Simulation summary

Be2ZnCd5S8 in C2
functional: PBEsol
mean electron effective mass: 0.18 m_e

La2C2N4O in C2/c
functional: PBEsol
mean electron effective mass: 1.26 m_e

Li2SiF6 in P321, at the lattice parameters of Li2GeF6
functional: PBEsol
mean electron effective mass: 0.66 m_e

GaAl2Se3 in C2/m, at the lattice parameters of GaAl2Te3
functional: r2SCAN+D3(BJ)
mean electron effective mass: 0.34 m_e

Cs2Ca2AsSb in P4mm, on the lattice of Cs2Sr2AsSb
functional: PBEsol
mean electron effective mass: 0.20 m_e

CuIn4AlTe8 in P-42m
functional: SCAN+rVV10
mean electron effective mass: 0.28 m_e

C5H5NO3S in P21/c, at p = 6 GPa
functional: HSE06+D3(BJ)
mean electron effective mass: 1.49 m_e

MgCu2SiSe4 in Pmn21, +1.5% (010) biaxial strain
functional: r²SCAN
mean electron effective mass: 0.16 m_e

CsRbAgBi in Ama2
functional: MS0
mean electron effective mass: 0.21 m_e

K3TeO3F3 in R3
functional: HSE06
mean electron effective mass: 0.68 m_e

Mg3Cd2ZnSe6 in P3m1
functional: PBEsol
mean electron effective mass: 0.12 m_e

Cd3Zn2Te4Se in Cm, at p = 3 GPa
functional: HSE06
mean electron effective mass: 0.11 m_e

Ag3AsS3Te in R3m
functional: r²SCAN
mean electron effective mass: 0.88 m_e

C34H20F4O2 in P-1, at p = 1.5 GPa
functional: PBEsol+D3(BJ)
remark: doubtful
mean electron effective mass: 2.19 m_e

Sr2SiTeSe3 in P21/m
functional: r²SCAN
mean electron effective mass: 0.57 m_e

Al2Si4Se11 in P-1
functional: r2SCAN+D3(BJ)
mean electron effective mass: 0.68 m_e